r²SCAN gives tetragonal Ti2Ir (space group I4/mmm, #139) a (ρλ)_ab of 12.99 10⁻¹⁶ Ω m² and a ρ × λ parallel to the c axis of 22.92 10⁻¹⁶ Ω m².
r²SCAN gives tetragonal Zr2AgSi (space group P4/mmm, #123) a (ρλ)_ab of 8.977 10⁻¹⁶ Ω m² and a ρ × λ parallel to the c axis of 30.23 10⁻¹⁶ Ω m².